formula & symmetry & theory & result \\
\hline
Zr3MnIr2 & Cmmm & DFT-r2SCAN & sizes of spin moments (with spin-orbit coupling, Mn) 3.36 μB; sizes of spin moments (with spin-orbit coupling, Ir) 0.24 μB; net spin moment (with spin-orbit coupling) 2.72 μB per formula unit \\
Ba₂LuO₄ & I4/mmm & DFT-HSE06 & calculated band gap 0.2 eV \\